crystal	space group	functional	bulk modulus [GPa]
Ga2P2Sr	P6_3/mmc	PET-OMat-S (machine-learned potential)	60
C2NiSc	P4/nmm	DFT-PBEsol	201